First-principles data

CuAu-ordered InGaSb2 (space group P-4m2) was studied in PBEsol (remark: doubtful: it includes the strain energy of another functional's geometry), where its energy of mixing from InSb and GaSb in the F-43m structure equals 15.24 meV/atom.